First-principles data

With r2SCAN-D4/SMD//B3LYP-D4, we obtain for the aqueous cleavage of the Si-Si bond of SiH2(OH)-SiH2PH2 (a cluster model of phosphorus-doped silicon) by OH⁻ (plus 3 explicit H2O, etchant conc. 1 M, proceeding associatively) (remark: this method missed its lab check) a Gibbs energy barrier at 25 °C (largest rise from the reactants or any minimum reached first) of 53.5 kJ/mol and a log10 of the Eyring rate per bond in s⁻¹ (25 °C, 1 mol/L of etchant) of 3.4. Calculations on TiI* → Ti* + I* on Al-terminated γ-TiAl(110) with harmonic transition-state theory on optB88-vdW//rev-vdW-DF2 (remark: the same calculation in rev-vdW-DF2 missed its lab check on barriers) yield a log10 of the forward rate constant in s⁻¹ (200 °C) of 3.0, a log10 of the forward rate constant in s⁻¹ (300 °C) of 4.6, a log10 of the forward rate constant in s⁻¹ (400 °C) of 5.7 and a log10 of the backward rate constant in s⁻¹ (300 °C, per site at unit coverages) of 12.0. With PBEsol, we obtain for the (11-24)[1-100] symmetric tilt grain boundary in AlB2-type TiB2 (remark: not checked against measurements; a lower structure may exist) a grain boundary energy of 3.659 J/m². With HSE06 ΔSCF on r2SCAN+rVV10 geometries, we obtain for an S atom (in HHfI2S; bonded to H and Hf; accepting an H bond from O) of the adsorbed product of the step O-HfI3* + H2S → O-HfI2(SH)* + HI (earlier: HfI4 binds at O-H and loses I as HI) on α-cristobalite SiO₂ (101) with silanol number α_OH = 4.9 nm⁻² (single silanols) (θ = 0.61 nm⁻²) (remark: its lab check passed, but had no case like this; the product may have lower forms) a core-level S 2p3/2 binding energy (from the vacuum level of the adsorbate-free surface, calibrated to one measured line) of 167.94 eV.